DFT results

| Compound | Case | Theory | Remark | Result |
|---|---|---|---|---|
| α-cristobalite SiO2(101) with 4.9 single silanols per nm² | band of the symmetric Si-C stretch of CH3 bonded to Si (mixed with the symmetric Si-O stretch of O bonded to two Si; one mode per cell) at the reacting site before the step O-SiMe3* + WF6 → O-WF5* + SiMe3F (earlier: SiMe3(NMe2) binds at O-H and loses NMe2 as HNMe2), 1.6 nm² cell | rev-vdW-DF2 | not checked against measurements; less sure, as it couples to atoms that were held | IR band intensity per simulation cell (electric field along the surface normal) 4.6 km/mol |
| bare m-HfO₂(001) surface | surface O atom (bonded to 2 Hf, and to B of the adsorbate; 0.2 Å above the adsorbate-free surface's top heavy atom) beside reacted B2H6 (split into BH2 (on Hf and O) and BH4 (on Hf)), coverage = 0.95/nm2 | HSE06 ΔSCF on r2SCAN+rVV10 geometries | its lab check passed, but had no case like this; the surface is metastable, as it has a lower form; other products may be lower | O 1s core ionization energy (relative to the vacuum level of the surface with no adsorbate, calibrated using one experimental peak) 537.54 eV; O 1s core-level shift with respect to the substrate line 1.50 eV |